Calculated properties

LAK on r²SCAN geometries predicts that a Zn atom (bonded to 5 O; 3.95 Å from the defect) at an O vacancy holding two H (charge 0; as two H on metals; the missing O was bonded to 1 Ga and 2 Zn; nearest metals Zn at 1.8 Å, Zn at 1.9 Å, Ga at 2.4 Å, Zn at 3.3 Å and Ga at 3.3 Å) in a-InGaZnO (In:Ga:Zn = 1:1:4) (remark: such values missed their lab check; a learned potential made the glass) has a quadrupole coupling C_Q of ⁶⁷Zn of 17.4 MHz.
PBEsol predicts that perovskite-structured CaTiO₃ ((001) film at -3% biaxial strain, space group Pm, pseudocubic axes a ≤ b, single domain at 0 K and fixed strain) (remark: the same calculation in r2SCAN+rVV10 missed its lab check; the cell is polar, so this may be a frozen ferroelectric's response; r2SCAN+rVV10 overestimates undoped CaTiO3's permittivity) has a permittivity between fields of ±1 MV/cm (normal to the film) of 37.8, a polarization induced by 1 MV/cm (normal to the film, in the stiffer sense) of 3.02 μC/cm² and an energy density stored at 1 MV/cm (normal to the film, in the stiffer sense) of 1.47 J/cm³.
CCSD(T)//ωB97X-D3(BJ) gives the gas-phase dissociative electron attachment e⁻ + SiMe(OEt)2 → Si(OEt)2 + CH3⁻ (remark: not checked against measurements) a thermochemical threshold energy at 0 K of 1.61 eV.
r²SCAN-D4//ωB97X-D3(BJ) predicts that the gas-phase abstraction Mo(N(CH3)2)4 + OH → Mo(CH3NCH2)(N(CH3)2)3 + H2O (remark: the same calculation in ωB97M-V missed its lab check on activation energies; spin-contaminated; part of the path wasn't followed, so the barrier may be higher) has an activation enthalpy at 298 K (from separated reactants, doublet path) of -194.6 kJ/mol.
rev-vdW-DF2 predicts that Mo(OH)N on Mo/N-terminated β-Mo₂N(001) has a net Bader charge on the adsorbate of -0.78 e, a work function change on adsorption (one adsorbate per 1.08 nm²) of 0.03 eV and a highest harmonic wavenumber of the adsorbate of 3698 cm-1.
PBEsol ΔSCF on r²SCAN+rVV10 geometries gives an N atom (bonded to 2 C and Hf) of intact adsorbed Hf(NEtMe)4 on clean α-Al₂O₃(0001) surface (adsorbate coverage of 0.73 per nm²) (remark: not checked against measurements) a core-level N 1s binding-energy shift (relative to N bonded to 2 C and Hf in gaseous Hf(NEtMe)4) of -0.15 eV.
PBEsol gives O on N's site in a stack of amorphous Al₂O₃ between TiN(001) electrodes (4.2 Å deep in the electrode from interface 1, site with 6 Ti nearest neighbours, areal density 8.6×10¹³ cm⁻²) (remark: one site in one model; only its sign was checked against measurements) a shift of the electron barrier (positive if the effective work function rises) of 0.03 eV.
r²SCAN+rVV10 gives a freestanding (111)-oriented HfO₂ thin film 5 cation layers thick, cut from the ferroelectric orthorhombic Pca2_1 phase (polar axis c, with 1 × (O²⁻ added on the positive face and O²⁻ taken off on the negative face) per 45 Å² cell) (remark: not checked against measurements) a polar displacement in the film's middle as a share of the bulk's (along the bulk's direction) of 180 %, a polar displacement of the cations relative to the anions in the film's middle (in-plane magnitude) of 0.409 Å and a polar displacement of the cations relative to the anions in the film's middle (toward the positive face) of 0.317 Å.